With r2SCAN meta-GGA, we obtain for CoSbS (space group Pmn21, #31) (constrained to the CoAsS lattice) a nearest-neighbor distance averaged over all atoms of 2.228 angstrom and an average nearest-neighbor distance at the 4-coordinate Sb site of 2.396 angstrom.
With DFT (PBEsol), we obtain for Ga4Al2Sb5As (space group C222, #21) a formation enthalpy of 0.02 eV/atom.
With DD-r²SCANH, we obtain for SrSnF6 (space group Fm-3m, #225) a computed bandgap of 12.88 eV.
Calculations on Ba2InPO6 (space group Fm-3m) (+0.75% biaxial strain in the (001) plane) with HSE06 hybrid DFT yield a lowest Γ-point phonon frequency excluding acoustic modes (imaginary reported as negative) of 139.2 cm^-1.